First-principles data

1. Cd3ZnTe3Se [R3m]: Stillinger-Weber (force field) bulk modulus 48 GPa
2. Cd3Zn2S3TeSe [P1, No. 1]: PET-OMAD-S (machine-learned potential) modulus of rigidity (Hill average) 20.76 GPa, E_VRH 55.62 GPa, highest Γ-point phonon frequency of the simulation cell 305.8 cm-1, mixing enthalpy with respect to Cm Cd3Zn2S3Se2 and Cm Cd3Zn2S3Te2 3.177 meV/atom, ν (Hill average) 0.339, vL (polycrystal) 4.049 km s⁻¹